| Compound | Symmetry | Case | Functional | Remark | Result |
|---|---|---|---|---|---|
| a-In–Ga–Zn–O with cation ratio In:Ga:Zn = 5:1:6 | - | Zn atom (bonded to 4 O; 3.02 Å from the defect) at an O vacancy holding one H (charge -1; as H on metal; the missing O was bonded to 4 In; nearest metals In at 1.5 Å, In at 2.1 Å, In at 2.2 Å, In at 2.5 Å and Zn at 3.7 Å) | DFT-r2SCAN | such values missed their lab check; a learned potential made the glass; it may ionize in a larger cell; metals trap two of the electrons, and in HSE06 such forms are almost never as stable as charge +1 | nuclear quadrupole coupling constant C_Q of ⁶⁷Zn 19.3 MHz; asymmetry parameter η of the electric field gradient tensor 0.89 |
| Al$_2$O$_3$/GaN(0001) | - | N atom (bonded to 4 Ga at 1.94 to 2.06 Å; 2.3 Å from the defect's centre; 1.4 Å into the GaN from the interface at the Ga face (0001) of GaN) at interstitial H (charge -1; 2.7 Å into the GaN from the interface at the Ga face (0001) of GaN) in a stack | PBEsol ΔSCF on HSE06 geometries | atoms' shifts narrowly missed their lab check; one small model of the interface; the glass has partly ordered | N 1s binding energy shift with respect to the same atom without the defect -0.63 eV; initial-state N 1s binding energy shift relative to the same atom in the defect-free structure -0.58 eV; final-state (screening) contribution to the N 1s binding energy shift relative to the same atom in the defect-free structure -0.05 eV |
| 4H-SiC | P63mc | Cl on C's site next to a vacancy of C, 4H polytype, charge +3, on the C site with 4 Si at 1.89 Å and the C site with 4 Si at 1.88 to 1.90 Å, atom: C with 4 Si at 1.82 to 1.91 Å, 3.1 Å from the defect | DFT-r2SCAN | the vacancy's electrons may be shared out unevenly | net Bader charge on C in the ground state -2.72 e; Bader charge difference Δq of C (defective minus pristine crystal) 0.01 e |
| In-Zn-O in the amorphous phase (In:Zn at. ratio 1:2) | - | O atom (bonded to 2 In and 1 Zn; 2.76 Å from the defect) at interstitial H (charge +1; as a hydroxyl; nearest metals Zn at 2.4 Å, Zn at 2.5 Å, Zn at 2.6 Å, In at 2.7 Å and Zn at 3.0 Å) | LAK on r2SCAN geometries | such values missed their lab check; a learned potential made the glass | C_Q(¹⁷O) 3.90 MHz |
| Ga-Zn-O in the amorphous phase (Ga:Zn at. ratio 1:1) | - | O atom (bonded to 2 Ga and 2 Zn at 1.84 to 2.22 Å), sample 7, generated by quenching, no defect introduced | HSE06 on r2SCAN geometries | such values missed their lab check; a learned potential made the glass | C_Q(¹⁷O) -4.24 MHz |
| hafnium(IV) oxide | Pca2$_1$ | complex formed by hydrogen in an interstitial position and tantalum replacing hafnium, lowest-energy configuration for each charge state | DD-r2SCAN | not checked against measurements | ΔV$_{rel}$ (q = -1, E$_F$ = E$_V$) 2.3 Å³; Ω$_{rel}$ for q = -1 with E$_F$ at the conduction-band minimum 0.5 Å³ |
| B-diniobium pentoxide | - | nickel in an interstitial position, Δμ$_i$ = 0 for all elements, relative to the elemental phases | DFT-HSE06 | a lower state may be missing; a hybrid suits this metal reservoir poorly; not checked against measurements | formation energy ΔE$_f$ with the Fermi level at the center of the bandgap -2.48 eV; most stable charge state with the Fermi level at midgap 2 e; formation energy in the +4 charge state with the Fermi level at the valence band maximum -8.42 eV; formation energy in the +3 charge state with the Fermi level at the valence band maximum -7.61 eV; formation energy in the +2 charge state with the Fermi level at the valence band maximum -6.56 eV; formation energy in the +1 charge state with the Fermi level at the valence band maximum -2.69 eV |
| Ni-doped Σ13 (510)[001] symmetric tilt GB in fcc Cu | - | substituted for Cu, areal solute concentration 1.02 atoms/nm² | LAK + Landauer transport | the same calculation in r2SCAN missed its lab check on pure metals' clean boundaries; the solute hardly binds there; the solute's site lies off the boundary plane; may not be converged | Δγ$_{GB}$ (specific resistance change from the clean GB) 0.018 fΩ m²; specific resistance 0.134 fΩ m²; average reflection probability R 13.1 %; Landauer conductance per unit cross-sectional area 0.9785 ×10¹⁵ S/m² |
| amorphous In-Ga-Zn oxide (In:Ga:Zn = 1:1:2) | - | In atom (bonded to 5 O; 2.39 Å from the defect) at interstitial H (charge -1; as a hydroxyl; nearest metals Zn at 2.2 Å, In at 2.4 Å, Zn at 2.4 Å, Zn at 2.7 Å and Zn at 3.0 Å) | LAK on r2SCAN geometries | such values missed their lab check, which had only other elements; a learned potential made the glass; it may ionize in a larger cell; metals trap two of the electrons, and in HSE06 such forms are almost never as stable as charge +1 | ¹¹⁵In NQCC (C_Q) 82 MHz |
| cleavage of the Sn–O bond by aqueous HF$_2$⁻ in the Sn(OH)$_3$-OSn(OH)$_3$ cluster model of SnO$_2$ | - | 1 M etchant, 6 more waters treated explicitly, bond from the metal to the incoming group forms first | ωB97M-V/SMD//B3LYP-D4 | this method missed its lab check; no saddle was found, so a constrained structure stands in for it; includes the metal's uptake of water; the metal may hold too few waters; forms with a further bridge, which can be much lower, were left out | ΔE$_{el}$(separated reactants → TS4, Sn–O scission) -187.9 kJ/mol |
| 5-atom manganese cluster supported on bare β-Si$_3$N$_4$(0001) | - | most stable flat-lying geometry | r2SCAN+rVV10 | the surface is metastable, as it has a lower form | shortest Mn-Mn internuclear distance in the cluster 2.73 Å; nearest-neighbor distance to a surface N atom 1.94 Å; Bader net charge on the supported cluster (positive = electron-deficient) 3.83 e; net Hirshfeld spin moment of the cluster 4.7 μB; adhesion energy relative to the free cluster frozen in its supported geometry (positive = bound) 16.60 eV |
| zincite (zinc monoxide) | - | palladium replacing zinc, lowest-energy configuration for each charge state | DD-r2SCAN | not checked against measurements | ΔV$_{rel}$ (q = +1, E$_F$ = E$_V$) 6.8 Å³; Ω$_{rel}$ for q = +1 with E$_F$ at the conduction-band minimum 9.3 Å³; slope of defect formation energy vs. (001) biaxial tensile strain, charge state +1, Fermi level at VBM -88 meV/%; strain sensitivity of the charged-state formation energy at the VBM, q = +1, uniaxial tensile stress along [100], signed per unit tensile strain -24 meV/% |